An O atom (bonded to 2 In and 2 Zn; 2.10 Å from the defect) at interstitial H (charge -1; as a hydroxyl; nearest metals Zn at 2.3 Å, In at 2.4 Å, Zn at 2.4 Å, Zn at 2.5 Å and Zn at 2.8 Å) in non-crystalline InGaZnO4 was studied in LAK on r²SCAN geometries (remark: such values missed their lab check; a learned potential made the glass; it may ionize in a larger cell; metals trap two of the electrons, and in HSE06 such forms are almost never as stable as charge +1; includes a lasting rearrangement of the glass), where its quadrupole coupling C_Q of ¹⁷O equals 1.14 MHz.
An O atom (bonded to 3 In; 3.18 Å from the defect) at an O vacancy holding one H (charge -1; as H on metal; the missing O was bonded to 3 In; nearest metals In at 1.4 Å, In at 2.1 Å, In at 2.3 Å, Zn at 2.9 Å and Zn at 3.3 Å) in amorphous In-Ga-Zn-O (In:Ga:Zn = 4:2:3) was studied in LAK on r²SCAN geometries (remark: such values missed their lab check; a learned potential made the glass; it may ionize in a larger cell; metals trap two of the electrons, and in HSE06 such forms are almost never as stable as charge +1; the sign means little, as η is near 1), where its quadrupole coupling C_Q of ¹⁷O equals -3.44 MHz.
Within LAK on r²SCAN geometries, an O atom (bonded to 2 Ga and 1 Zn; 3.16 Å from the defect) at an O vacancy holding two H (charge 0; as two H on metals; the missing O was bonded to 1 In, 1 Ga and 1 Zn; nearest metals Ga at 2.2 Å, Zn at 2.2 Å, In at 2.3 Å, Zn at 3.3 Å and Zn at 3.5 Å) in amorphous In-Ga-Zn oxide (In:Ga:Zn = 1:3:6) (remark: such values missed their lab check; a learned potential made the glass) is found to have a quadrupole coupling C_Q of ¹⁷O of 4.50 MHz.
An O atom (bonded to 3 Ga; 3.13 Å from the defect) at an O vacancy (charge 0; the missing O was bonded to 2 Ga and 1 Zn; nearest metals Zn at 1.6 Å, Ga at 1.6 Å, Ga at 1.6 Å, Ga at 3.1 Å and Ga at 3.3 Å) in amorphous In-Ga-Zn oxide (In:Ga:Zn = 1:2:1) was studied in DFT-r2SCAN (remark: such values missed their lab check; a learned potential made the glass), where its quadrupole coupling C_Q of ¹⁷O equals 4.63 MHz and its field-gradient asymmetry η equals 0.17.
Within LAK on r²SCAN geometries, an O atom (bonded to 2 In, 1 Ga and 1 Zn; 2.89 Å from the defect) at an O vacancy holding two H (charge +2; as one H on metal and a hydroxyl; the missing O was bonded to 3 In and 1 Ga; nearest metals Ga at 1.8 Å, In at 2.3 Å, In at 2.5 Å, In at 2.5 Å and Ga at 3.6 Å) in amorphous In-Ga-Zn-O (In:Ga:Zn = 2:1:2) (remark: such values missed their lab check; a learned potential made the glass) is found to have a quadrupole coupling C_Q of ¹⁷O of 2.86 MHz.
An O atom (bonded to 1 In, 2 Ga and 1 Zn; to 1 In, 1 Ga and 1 Zn without the defect; 3.87 Å from the defect) at interstitial H (charge -1; as a hydroxyl; nearest metals Ga at 2.3 Å, Zn at 2.6 Å, Ga at 2.7 Å, Zn at 2.9 Å and Zn at 3.3 Å) in amorphous In-Ga-Zn-O (In:Ga:Zn = 1:3:2) was studied in HSE06 on r²SCAN geometries (remark: such values missed their lab check; a learned potential made the glass; metals trap two of the electrons, and in HSE06 such forms are almost never as stable as charge +1), where its quadrupole coupling C_Q of ¹⁷O equals 2.78 MHz.
An O atom (neighbours In at 2.09 Å (which has 5 O), In at 2.16 Å (6 O), Zn at 2.33 Å (5 O), In at 2.38 Å (6 O); 2.59 Å from the defect) at interstitial H (charge -1; as H on metal; nearest metals Ga at 1.6 Å, Zn at 2.4 Å, In at 2.7 Å, In at 3.3 Å and In at 3.3 Å) in amorphous In-Ga-Zn-O (In:Ga:Zn = 2:1:1) was studied in LAK on r²SCAN geometries (remark: such values missed their lab check; a learned potential made the glass; usually not the lowest form at this charge), where its quadrupole coupling C_Q of ¹⁷O equals 3.39 MHz and its field-gradient asymmetry η equals 0.58.
An O atom (bonded to 1 In and 3 Zn; 3.99 Å from the defect) at interstitial H (charge -1; as a hydroxyl; nearest metals Zn at 2.5 Å, In at 2.6 Å, In at 2.6 Å, Ga at 2.7 Å and Zn at 2.9 Å) in amorphous In-Ga-Zn-O (In:Ga:Zn = 5:1:6) was studied in DFT-r2SCAN (remark: such values missed their lab check; a learned potential made the glass; it may ionize in a larger cell; metals trap two of the electrons, and in HSE06 such forms are almost never as stable as charge +1), where its quadrupole coupling C_Q of ¹⁷O equals -2.10 MHz and its field-gradient asymmetry η equals 0.81.